Calculated properties

We ran r2SCAN ΔSCF on r2SCAN+rVV10 geometries on a surface Ta atom (bonded to 5 N, and to F and Mo of the adsorbate; 0.2 Å below the adsorbate-free surface's top heavy atom) beside reacted MoF6 (split into F5Mo (on N and Ta) and F (on Ta)) on bare cubic TaN(100), distorted (coverage 0.65 per nm²) (remark: its lab check passed, but had no case like this; the thin slab distorts; the surface is metastable, as it has a lower form; the slab is probably too thin, so it may be 0.4 eV off; its calibration, in a metal, may not carry over; other products may be lower) and found that its core-level Ta 4f7/2 binding energy (from the Fermi level, calibrated to one measured line) is 24.42 eV. We ran PBEsol ΔSCF on r2SCAN+rVV10 geometries on a surface Ta atom (bonded to 10 Ta, and to O of the adsorbate; level with the adsorbate-free surface's top heavy atom; one of 2 alike) beside reacted EtOH (split into C2H5O (on Ta) and H (on Ta)) on clean (110) surface of tantalum (adsorbate coverage of 0.81 per nm²) (remark: other products may be lower) and found that its core-level Ta 4f7/2 binding energy (from the Fermi level, calibrated to one measured line) is 22.03 eV and its core-level Ta 4f7/2 binding-energy shift (relative to the substrate's own line) is 0.46 eV.